Task: estimate the rev-vdW-DF2 result for the Ge_Zr defect 4.6 Å beneath the Si-terminated (021) surface of ZrSi2 (axes c < a < b) (remark: this method missed its lab check on pure metals; metastable, as a structure with a displaced host atom lies lower).
Answer: substitution energy of Ge for Zr relative to bulk Ge and bulk Zr 4.50 eV

Q: What does RPBE on r2SCAN+rVV10 geometries give for Ni adatom on free-standing O-doped 1H-MoTe2 monolayer (one upper-face Te replaced by O) (remark: the same calculation in r2SCAN+rVV10 missed its lab check)?
A: The binding strength at the deepest site, measured from the isolated atom (positive if bound) is 2.58 eV and the transition-state energy for penetration relative to the free atom is -1.80 eV.

Task: estimate the PBEsol (partly with r2SCAN force constants) + T-matrix result for a La-on-Si substitution in β-silicon carbide (neutral charge state with 1 unpaired electron) (remark: not checked against measurements; leaves out scattering by the defect's spin or reorientation; from a small supercell, whose images affect the defect strongly; sensitive to a small gap between the defect's levels).
Answer: frequency of resonant phonon scattering 1.7 THz

Task: estimate the LDA result for Sc-substituted wurtzite GaN (16.7% cation-site substitution) (biaxially strained (+3%) (0001) film, single Ga40Sc8N48 SQS, coherent polarization reversal through the layered hexagonal phase) (remark: not checked against measurements).
Answer: polarization switching barrier 290.2 meV per formula unit and ΔE(reversed − initial), same dopant site occupancy 0.0 meV per formula unit